{"formula": "m-hafnium(IV) oxide", "case": "phosphorus incorporated on the oxygen sublattice, charge 0, spin 1/2, on the O site with 3 Hf at a mean 2.08 Å, about C1 symmetry, nucleus: O with 3 Hf at 2.02 to 2.25 Å, 2.63 Å from the atom with the most spin", "xc": "HSE06", "remark": "this charge is never the stable one", "¹⁷O A-tensor eigenvalue of smallest magnitude [MHz]": -6.83, "principal component of A(¹⁷O) with the second-largest magnitude [MHz]": -7.08, "principal component of A(¹⁷O) with the largest absolute value [MHz]": -36.9, "core-polarization contribution to the ¹⁷O isotropic hyperfine coupling constant [MHz]": 8.26}
{"formula": "low quartz (silicon(IV) oxide)", "case": "aluminum incorporated on the silicon sublattice, charge 0, spin 1/2, about C1 symmetry, nucleus: O with 2 Si at 1.60 to 1.62 Å, 2.57 Å from the atom with the most spin", "xc": "HSE06", "remark": "HSE06, which gave the structure, may spread the hole too far", "¹⁷O A-tensor eigenvalue of smallest magnitude [MHz]": 10.3, "principal component of A(¹⁷O) with the second-largest magnitude [MHz]": 10.4, "principal component of A(¹⁷O) with the largest absolute value [MHz]": -28.8, "core-polarization contribution to the ¹⁷O isotropic hyperfine coupling constant [MHz]": 10.8}